Computed values

[r2SCAN+D3(BJ)] Bi₃SbS₂Se₂Te₂ [No. 8]: energy of mixing from Sb2SSeTe and Bi2SSeTe in the C2/m structure = -3.108 meV/atom